DFT results

Formula & Symmetry & Case & Theory & Remark & Result \\
\hline
SrBa$_{2}$Te$_{3}$ (strontium barium telluride) & P$\bar{3}$m1 & - & optB88-vdW & - & volume 41 Å³/atom \\
Ge$_{4}$Sb$_{2}$S$_{7}$ & R$\bar{3}$m & under uniaxial strain of -3% in the [1$\bar{1}$00] direction & HSE & - & calculated energy band gap 0.4 eV \\
monoclinic ReTi$_{4}$Se$_{8}$ & C2/m, no. 12 & - & PET-OMat-S (machine-learned potential) & without LO-TO splitting & top zone-centre optical mode 304 cm⁻¹ \\
MgCd$_{3}$Zn$_{2}$Se$_{6}$ (magnesium cadmium zinc selenide) & Cm & -1.5% biaxial strain parallel to (001), zero out-of-plane strain & GGA-PBEsol & - & hole effective mass (harmonic mean over directions) 0.264 m_0; total energy per atom referenced to zero strain 4.987 meV/atom; ⟨σ$_{∥}$⟩ (tension positive) -1.912 GPa \\
Ba$_{2}$CdZnO$_{2}$S$_{2}$ & P3m1 & - & DFT-LDA & doubtful & hole effective mass (harmonic mean over directions) 3.106 m_0 \\
In$_{4}$Ga$_{3}$N$_{6}$Sb & R3m & - & DFT-LDA & doubtful: it includes the strain energy of another functional's geometry & E$_{form}$ -0.2 eV atom⁻¹ \\
Hf2ZrNbO8 & P-42m & - & DFT-LDA & - & calculated energy band gap 0.0 eV \\
CaInAlF$_{6}$ (calcium indium aluminum fluoride) & P312 & - & r²SCAN & - & Debye temperature from elastic constants 219.1 K \\